gaseous FeBr, name: iron monobromide | r2SCAN-D4//ωB97X-D3(BJ) (remark: a ground state's spin is unsure) | electronic energy of the quartet relative to the sextet 0.10 eV
gaseous MoCl(NCMe), name: (acetonitrile)chloromolybdenum | B2GP-PLYP-D3(BJ)//ωB97X-D3(BJ) (remark: a ground state's spin is unsure) | electronic energy of the quartet relative to the sextet 0.01 eV
gaseous MoHCl⁺, sextet, rearranged, cation of: chlorohydridomolybdenum | PBE0-D3(BJ)//ωB97X-D3(BJ) | electronic energy of the quartet relative to the sextet 0.54 eV
gaseous ReCl3⁻, sextet, anion of: rhenium trichloride | ωB97M-V//ωB97X-D3(BJ) (remark: a ground state's spin is unsure; the ion may have a lower form) | electronic energy of the quartet relative to the sextet 0.09 eV
gaseous Mo(C2H4)⁺, sextet, cation of: (ethylene)molybdenum | PBE0-D3(BJ)//ωB97X-D3(BJ) | electronic energy of the quartet relative to the sextet 0.53 eV
gaseous FeCp, name: (cyclopentadienyl)iron | r2SCAN-D4//ωB97X-D3(BJ) (remark: a ground state's spin is unsure) | electronic energy of the quartet relative to the sextet 0.36 eV
gaseous FeI, name: iron monoiodide | B2GP-PLYP-D3(BJ)//ωB97X-D3(BJ) (remark: a ground state's spin is unsure) | electronic energy of the quartet relative to the sextet 0.36 eV
gaseous ReS, name: rhenium monosulfide | PBE0-D3(BJ)//ωB97X-D3(BJ) (remark: a ground state's spin is unsure) | electronic energy of the quartet relative to the sextet 0.46 eV
gaseous CoF3⁺, sextet, cation of: cobalt trifluoride | B2GP-PLYP-D3(BJ)//ωB97X-D3(BJ) (remark: a ground state's spin is unsure) | electronic energy of the quartet relative to the sextet 1.03 eV
gaseous RuI2⁺, sextet, cation of: ruthenium diiodide | PBE0-D3(BJ)//ωB97X-D3(BJ) (remark: a ground state's spin is unsure) | electronic energy of the quartet relative to the sextet 0.00 eV
gaseous WBr2⁻, sextet, anion of: tungsten dibromide | B2GP-PLYP-D3(BJ)//ωB97X-D3(BJ) (remark: a ground state's spin is unsure) | electronic energy of the quartet relative to the sextet 0.19 eV
gaseous MoFCl⁻, sextet, anion of: chlorofluoromolybdenum | PBE0-D3(BJ)//ωB97X-D3(BJ) | electronic energy of the quartet relative to the sextet 0.87 eV